| Formula | System | Functional | Remark | Result |
|---|---|---|---|---|
| F-modified a-HfO2 (O → 2 F, 10.0 per nm²), initially bare | recoil ejection of HfF from the surface, kick along the outward normal to the group HfF as a whole with ligands that it shared with its neighbours, which has 5 Hf-O, 2 Hf-F and 1 F-Hf bonds to the surface and whose Hf lies 3.97 Å below the highest atom, 1.19 nm² cell at 0 K, one trajectory after a recoil of 21.07 eV, the departing fragment being the kicked atoms with any ligands that hung on them, less any that have broken away | r2SCAN molecular dynamics | may be off, as the trajectory didn't conserve energy well; a learned potential made the glass | restoring force on the departing fragment at 13.11 fs 7.53 eV/Å; restoring force on the departing fragment at 23.89 fs 7.19 eV/Å; restoring force on the departing fragment at 38.15 fs 5.10 eV/Å; restoring force on the departing fragment at 53.73 fs 3.91 eV/Å; restoring force on the departing fragment at 71.16 fs 2.59 eV/Å; restoring force on the departing fragment at 87.93 fs 2.01 eV/Å |
| alpha-cristobalite SiO2 (101) surface carrying 4.9 × 10¹⁴ single silanols/cm² | band of the symmetric Ga-C stretch of CH3 bonded to Ga (mixed with the Ga-O stretch of O bonded to Ga and Si; motion of the slab's own bonds; 2 modes per cell) at the reacting site after the step O-H* + GaMe3 → O-GaMe2* + CH4, 1.6 nm² cell | r2SCAN+rVV10 | the product may have lower forms; less sure, as it couples to atoms that were held | share of the assigned vibration in the band 49 % |